Simulation summary

PBE+D3(BJ) predicts that D019 MgCd3 (P63/mmc) has a density of states at the Fermi level of 0.266 states/eV per atom.

PBEsol predicts that Heusler InNi₂Mg (Fm-3m, cubic) has a density of states at the Fermi level of 0.598 states/eV per atom and an average electron speed at the Fermi level of 5.902 10⁵ m/s.